- GaN(10-10) with all outermost Ga and N atoms singly capped by F and H respectively, etch step *Ga + *NH + HF(g) + NH3(g) → *Ga-F + *NH-H + NH3(g) (HF splitting its H-F bond over Ga and NH, with NH3 as the proton's relay), A_cell = 0.99 nm²: r²SCAN+rVV10 (remark: the saddle covers only a later part of the step; charges from the smooth valence density) Bader charge of the reacting Ga atom at the transition state 1.84 e, Bader charge of the reacting F atom at the transition state -0.77 e
- hydroxylated β-Ga2O3(010), with 5.8 terminal OH and 5.8 bridging OH per nm², reaction OH* + H2S → SH* + H2O (surface group's replacement), 1.37 nm² cell: r²SCAN+rVV10 Bader charge of the reacting Ga atom at the transition state 1.97 e, Bader charge of the reacting O atom at the transition state -1.23 e, Bader charge of the reacting S atom at the transition state -0.37 e, Bader charge of the reacting H atom at the transition state 0.39 e